DFT results

compound, space group, system, functional, remark, result, observed
Li1 Rh1 Sc2, Fm-3m, -, WC, -, V/N 17 A^3/atom, -
O8 Ta1 Ti2 Y1, I-4m2, -, MACE-MPA-0 (machine-learned potential), -, bulk modulus B 187 GPa, -
Fe2 In1 Tm1, Fm-3m, -, PBEsol, -, ΔEf 0.1 eV/atom, -
Ba1 O6 Sr1 Ta2, Amm2, [100] axis strained uniaxially by +1.6%, PBE, -, maximum first-shell bond length around oxygen 2.112 Å; mean transverse strain ε_trans -0.494 %, -
N5 V3 Zr2, R-3m, [0001] axis strained uniaxially by -0.75%, PBE, -, electronic density of states near the Fermi level (within about 0.2 eV) 0.720 states/eV per atom; elastic strain energy 0.427 meV per atom; tension-positive uniaxial stress -2.199 GPa; spin polarization ratio near the Fermi energy 9.28 %, -
baddeleyite TiO₂, -, "-1.5% biaxial strain parallel to (010), zero out-of-plane strain", PBEsol, -, elastic strain energy 6.537 meV per atom; mean in-plane stress (negative in compression) -6.532 GPa, -
Fe5 Os1 Pt2, Cmmm, -, MACE-MPA-0 (machine-learned potential), without LO-TO splitting, ω_max(Γ) 211 cm^-1, -
Si2CGe, I-42d, +1.5% biaxial strain in the (100) plane, PBEsol, -, calculated bandgap energy 0.4 eV, -
BaTiO2S, P4/mmm, -, PBE, -, calculated bandgap energy 0.6 eV, -
wurtzite BeTe, P6₃mc, [11-20] axis strained uniaxially by +0.75%, PBE, -, calculated bandgap energy 2.1 eV, unstrained BeTe (F-43m): band gap = 2.8 eV (indirect)
SiZr2GeO8, P-4m2, -, PBEsol, -, harmonic mean of the directional hole effective masses 3.040 m₀, -
Cs4PbCTe, R3m, -, HSEsol, -, calculated bandgap energy 1.8 eV, -